Calculated properties

HSEsol predicts that a freestanding sheet of NpSeO5 (remark: doubtful) has a theoretical largest Eg near the Fermi energy of 3.345 eV.

DFT (PBEsol) predicts that an antimony-for-vanadium substitution (Sb_{V}) in Cs2VBr6 (Fm-3m, no. 225) (1-in-4 replacement) (remark: doubtful) has a theoretical largest Eg near the Fermi energy of 0.463 eV.

hybrid DFT (HSE06) predicts that the neutral oxygen vacancy (V_{O}) (site 1 of 3) in SrMoGeO5 (C2/c, no. 15) (supercell size: 32 atoms) has a theoretical largest Eg near the Fermi energy of 0.627 eV, a theoretical gap between the highest occupied and lowest unoccupied levels of 0.627 eV, a total magnetic moment per cell of 10 Bohr magnetons and a highest spin moment of any atom of 1.761 Bohr magnetons.

hybrid DFT (HSE06) gives the neutral iodine vacancy (V_{I}) in BaTeI (C2/m, no. 12) (supercell size: 30 atoms) a theoretical largest Eg near the Fermi energy of 1.262 eV and a theoretical gap between the highest occupied and lowest unoccupied levels of 0.000 eV.

hybrid DFT (HSE06) predicts that the neutral gallium vacancy (V_{Ga}) (site 4 of 4) in ordered In0.375Ga0.5Al0.125N (P3m1, no. 156) (supercell size: 48 atoms) has a theoretical largest Eg near the Fermi energy of 0.471 eV, a theoretical gap between the highest occupied and lowest unoccupied levels of 0.471 eV, a total magnetic moment per cell of 3 Bohr magnetons and a highest spin moment of any atom of 0.521 Bohr magnetons.

DFT (r2SCAN) predicts that an antimony-for-sulfur substitution (Sb_{S}) in ordered MgS0.25Te0.75 (Pmn2_1, no. 31) (1-in-4 replacement) has a theoretical largest Eg near the Fermi energy of 1.926 eV and a theoretical gap between the highest occupied and lowest unoccupied levels of 0.619 eV.

hybrid DFT (HSE06) predicts that cubic lanthanum sesquioxide (Ia-3, no. 206) has a theoretical largest Eg near the Fermi energy of 4.990 eV and a theoretical gap between the highest occupied and lowest unoccupied levels of 4.990 eV. In the lab, La2O3 (C-form, Ia-3) shows an optical gap of 5.6 eV (film, onset of strong absorption, UV absorption edge).

DFT (PBEsol) gives a hydrogen-for-oxygen substitution (H_{O}) in Rb3WO3F3 (R3, no. 146) (1-in-9 replacement) a theoretical largest Eg near the Fermi energy of 3.666 eV and a theoretical gap between the highest occupied and lowest unoccupied levels of 0.768 eV.

HSE12 predicts that an iron-for-silicon substitution (Fe_{Si}) in orthorhombic zinc silicon nitride (Pna2_1, no. 33) (12.5% Fe doping) has a theoretical largest Eg near the Fermi energy of 2.364 eV, a theoretical gap between the highest occupied and lowest unoccupied levels of 1.311 eV, a total magnetic moment per cell of 4 Bohr magnetons and a highest spin moment of any atom of 3.527 Bohr magnetons.

vdW-DF predicts that ZnIrF6 (R-3, no. 148) has a theoretical largest Eg near the Fermi energy of 2.207 eV and a theoretical gap between the highest occupied and lowest unoccupied levels of 0.000 eV.

DFT (LDA) predicts that a carbon-for-germanium substitution (C_{Ge}) (site 1 of 11) in ordered Ge0.6875Si0.3125 (P1, no. 1) (1-in-44 replacement) has a theoretical largest Eg near the Fermi energy of 0.249 eV and a theoretical gap between the highest occupied and lowest unoccupied levels of 0.249 eV.

HISS predicts that the neutral carbon vacancy (V_{C}) (3-fold site) in lead(II) squarate (I4_1/amd, no. 141) (supercell size: 36 atoms) has a theoretical largest Eg near the Fermi energy of 3.906 eV, a theoretical gap between the highest occupied and lowest unoccupied levels of 3.906 eV, a total magnetic moment per cell of 2 Bohr magnetons and a highest spin moment of any atom of 0.737 Bohr magnetons.

vdW-DF predicts that RbSbTe2 (R-3m, no. 166) has a theoretical largest Eg near the Fermi energy of 0.814 eV and a theoretical gap between the highest occupied and lowest unoccupied levels of 0.814 eV.

HSE12 predicts that an aluminum-for-boron substitution (Al_{B}) in BaB2GeO6 (R-3, no. 148) (25% Al doping) has a theoretical largest Eg near the Fermi energy of 5.745 eV and a theoretical gap between the highest occupied and lowest unoccupied levels of 5.745 eV.

DFT (r2SCAN) predicts that a bromine-for-oxygen substitution (Br_{O}) in Ba2OTe (P4/nmm, no. 129) (1-in-8 replacement) has a theoretical largest Eg near the Fermi energy of 2.199 eV and a theoretical gap between the highest occupied and lowest unoccupied levels of 0.000 eV. Experiment gives undoped Ba2OTe (P4/nmm) an optical gap of 3.0 eV (approximate value).

DFT (PBEsol) gives Sr11LuO24 (Amm2, no. 38) a theoretical largest Eg near the Fermi energy of 1.794 eV and a theoretical gap between the highest occupied and lowest unoccupied levels of 0.787 eV.